Calculated properties

When the (110) surface of ZrCu2Zn (Fm-3m) (4.3 Å film) is calculated with HSE12s (remark: doubtful), the N(E) within ~0.2 eV of E_F is 0.423 states/eV per atom. When GaIr2Ti8(110) surface (C2/m) (thickness t = 4.1 Å) is calculated with EV93, the N(E) within ~0.2 eV of E_F is 1.215 states/eV per atom. We ran r2SCAN on the (010) surface of Ag5In2Sn2 (P-1) (5.1 Å film) (remark: doubtful) and found that its N(E) within ~0.2 eV of E_F is 0.353 states/eV per atom. When Y6In2N (Fm-3m) is calculated with HSE06, the N(E) within ~0.2 eV of E_F is 0.723 states/eV per atom. We ran r2SCAN+rVV10 on AlB2-type MoB2 and found that its N(E) within ~0.2 eV of E_F is 0.478 states/eV per atom and its Fermi velocity averaged over the Fermi surface is 6.663 10⁵ m/s. When Pt8Ag (I4/mmm) is calculated with PBEsol, the N(E) within ~0.2 eV of E_F is 1.162 states/eV per atom, the second-order elastic constant C11 is 262.5 GPa, the second-order elastic constant C12 is 271.6 GPa, the second-order elastic constant C13 is 194.6 GPa, the second-order elastic constant C33 is 483.1 GPa and the second-order elastic constant C44 is 102.3 GPa. When ordered In0.5Al0.5Se(100) surface (I4/mcm) (thickness t = 12.2 Å) is calculated with r2SCAN (remark: doubtful), the N(E) within ~0.2 eV of E_F is 0.160 states/eV per atom. When HfPdAgIn (F-43m) is calculated with r2SCAN+rVV10, the N(E) within ~0.2 eV of E_F is 0.356 states/eV per atom and the Fermi velocity averaged over the Fermi surface is 5.740 10⁵ m/s. We ran HSE06 on GaPd2BaSb(100) surface (P4/nmm) (thickness t = 4.6 Å) and found that its N(E) within ~0.2 eV of E_F is 0.431 states/eV per atom. We ran r2SCAN+rVV10 on the (100) surface of Mn2ZrGe2 (I4/mmm) (7.5 Å film) and found that its N(E) within ~0.2 eV of E_F is 0.539 states/eV per atom, its spin polarization around the Fermi energy is -17.02 % and its maximum local spin moment is 4.099 Bohr magnetons. When TaTiO4(001) surface (P2/c) (thickness t = 5.0 Å) is calculated with PBEsol, the N(E) within ~0.2 eV of E_F is 0.307 states/eV per atom, the spin polarization around the Fermi energy is 18.76 % and the maximum local spin moment is 0.287 Bohr magnetons. When Cu4ScY5(110) surface (P4/mmm) (thickness t = 9.7 Å) is calculated with PBEsol, the N(E) within ~0.2 eV of E_F is 1.100 states/eV per atom. When the (110) surface of YZr4Ru5 (P4/mmm) (9.2 Å film) is calculated with r2SCAN+SOC, the N(E) within ~0.2 eV of E_F is 0.853 states/eV per atom. We ran LDA on Al2Cu2Ca(100) surface (P4/nmm) (thickness t = 6.2 Å) (remark: doubtful) and found that its N(E) within ~0.2 eV of E_F is 0.502 states/eV per atom. We ran HSE06 on CrFeSb4 (P2/m) and found that its N(E) within ~0.2 eV of E_F is 0.141 states/eV per atom, its spin polarization around the Fermi energy is -19.32 % and its maximum local spin moment is 3.559 Bohr magnetons. When RhIr2(001) surface (Immm) (thickness t = 16.2 Å) is calculated with optB86b-vdW, the N(E) within ~0.2 eV of E_F is 1.336 states/eV per atom. When W(311) surface (Pm-3n) (thickness t = 5.9 Å) is calculated with r2SCAN, the N(E) within ~0.2 eV of E_F is 0.847 states/eV per atom. When CoCaSi(100) surface (P4/nmm) (thickness t = 5.8 Å) is calculated with r2SCAN, the N(E) within ~0.2 eV of E_F is 0.576 states/eV per atom. When the (010) surface of FePd6Au5 (Cmmm) (17.9 Å film) is calculated with HSE06, the N(E) within ~0.2 eV of E_F is 0.332 states/eV per atom, the spin polarization around the Fermi energy is -18.47 % and the maximum local spin moment is 3.890 Bohr magnetons. When Al5Cu(101) surface (P4/mmm) (thickness t = 13.6 Å) is calculated with r2SCAN (remark: doubtful), the N(E) within ~0.2 eV of E_F is 0.315 states/eV per atom. We ran r2SCAN on NiRuScSi2(100) surface (I-4m2) (thickness t = 9.6 Å) and found that its N(E) within ~0.2 eV of E_F is 0.484 states/eV per atom. We ran r2SCAN on ReO3(10-10) surface (P6/mmm) (thickness t = 12.3 Å) and found that its N(E) within ~0.2 eV of E_F is 0.223 states/eV per atom. When In3Pd2Mg2(100) surface (C2/m) (thickness t = 9.1 Å) is calculated with SCAN+rVV10, the N(E) within ~0.2 eV of E_F is 0.364 states/eV per atom. When Ge2SnTe4(110) surface (C2/m) (thickness t = 11.6 Å) is calculated with r2SCAN, the N(E) within ~0.2 eV of E_F is 0.180 states/eV per atom. We ran PBEsol on PdTi5Sb2(100) surface (I4/mcm) (thickness t = 10.4 Å) and found that its N(E) within ~0.2 eV of E_F is 1.284 states/eV per atom. When a (10-10) film of Hf6Sn2Ge (about 13 Å thick (on the ordered crystal's own axes), with In for the outermost Sn) is calculated with PBEsol, the N(E) within ~0.2 eV of E_F is 1.024 states/eV per atom. We ran SG4 on CrV3(110) surface (P4/mmm) (thickness t = 6.2 Å) and found that its N(E) within ~0.2 eV of E_F is 1.543 states/eV per atom. When Al5Cu2 (I4/mmm) is calculated with GAM, the N(E) within ~0.2 eV of E_F is 0.360 states/eV per atom. We ran r2SCAN on Zn3Ru(100) surface (I4/mmm) (thickness t = 3.7 Å) and found that its N(E) within ~0.2 eV of E_F is 0.634 states/eV per atom. When CuAuV4C2(11-20) surface (P-6m2) (thickness t = 7.2 Å) is calculated with PBEsol, the N(E) within ~0.2 eV of E_F is 0.981 states/eV per atom. When AlZnMg3(100) surface (C2/m) (thickness t = 10.4 Å) is calculated with r2SCAN, the N(E) within ~0.2 eV of E_F is 0.311 states/eV per atom. When a (10-10)-oriented film of Sn2Al3RhSc3 (approximately 12 Å thick, indexed in the ordered unit cell, with Lu on the outermost Sc sites) is calculated with r2SCAN, the N(E) within ~0.2 eV of E_F is 0.477 states/eV per atom.